Q: What does PBE give for the (10-10) surface of L11 PtCu (space group R-3m) (3.9 Å film)?
A: The density of states within about 0.2 eV of the Fermi level is 0.874 states/eV per atom.

Task: estimate the PBEsol result for Fe (111) (space group No. 225) (17.7 Å film) (remark: doubtful).
Answer: work function 5.27 eV
Experimentally, Fe (bcc, Im-3m) has a work function of 4.81 eV (single crystal, (111) face, photoemission).